Computed values

HfFe5S6 (space group P-31m) by AM05+SOC (remark: not the ground state; doubtful: it includes the strain energy of another functional's geometry) -> energy of mixing ΔE_mix (reference states: HfS and FeS, both in space group P63/mmc) 44.92 meV per atom
trigonal HfFeS2 (space group P-31m) by PBEsol (remark: not the ground state; doubtful: the cell and its end members may not have kept one structure) -> energy of mixing ΔE_mix (reference states: HfS and FeS, both in space group P63/mmc) 94.02 meV per atom